r²SCAN+rVV10 predicts that the reaction benzaldehyde → benzaldehyde* (bound by its C and its O) on amorphous Al₂O₃ with 7.2 OH/nm² (1.11 nm² cell) (remark: one patch of a glass that a learned potential made; the slab has a lower form) has a Bader net atomic charge of the reacting Al at the saddle point of 2.60 e and a Bader net atomic charge of the reacting C at the saddle point of 1.01 e.